{"formula": "hydroxylated α-cristobalite SiO2(101) (single silanols, 4.9 OH/nm²)", "case": "reaction O-WCl5* + NH3 → O-WCl4(NH2)* + HCl (co-reactant's ligand exchange; following O-H* + WCl6 → O-WCl5* + HCl; the grafted W is bonded to one O of the surface), 1.63 nm² supercell", "xc": "HSE06-D3(BJ)//r2SCAN+rVV10", "remark": "r2SCAN+rVV10 missed its lab check on barriers", "energy barrier relative to the adsorbed reactants [eV]": 1.09, "transition-state energy relative to the separated reactants [eV]": 0.42, "transition-state energy relative to the adsorbed products [eV]": 0.81}